With r2SCAN meta-GGA, we obtain for tetragonal MgCdZn2Se4 (I-42m, #121) a lowest Γ-point phonon frequency excluding acoustic modes (imaginary reported as negative) of 60.37 1/cm.
Calculations on monoclinic In4GaAlAs6 (Cm, #8) ((001) plane strained biaxially by +1.6%) with PET-MAD-S 1.6+D3(BJ) (machine-learned potential) yield a strain energy Es of 4.993 meV/atom and a mean in-plane stress σ∥ (positive = tensile) of 1.881 GPa.
Calculations on tetragonal LaZr2Pd2 (I4/mmm, #139) with DFT-LDA yield a DOS near EF (about ±0.2 eV) of 0.817 states/eV per atom.
Calculations on orthorhombic ScCo2Ga (Cmcm, #63) (lattice parameters set to ScPt2Ga values) with DFT (PBEsol) yield a net magnetic moment μ of 0.47 μB/atom. In experiments on unstrained ScCo2Ga (Fm-3m), the saturation moment per atom is 0.125 μB (at 4.2 or 5 K).
With MACE-MPA-0 (machine-learned potential), we obtain for cubic PuB12 (Fm-3m, #225) an atomic volume of 8.1 Å³ per atom.
Calculations on cubic ErZrCo2 (Fm-3m, #225) ((110)-plane biaxial strain: +3%, cell clamped out of plane) with HSE06 hybrid DFT yield a calculated electronic band gap of 0.00 eV.
With rev-vdW-DF2, we obtain for rhombohedral Sb2Te3 (R-3m, #166) ((10-10) plane strained biaxially by -1.5%) a DOS near EF (about ±0.2 eV) of 0.330 states/eV per atom, a strain energy Es of 2.002 meV/atom and a mean in-plane stress σ∥ (positive = tensile) of -0.622 GPa.
With DFT (PBEsol), we obtain for monoclinic Ni4IrCu2 (C2/m, #12) an elastic Debye temperature θD of 426.2 K.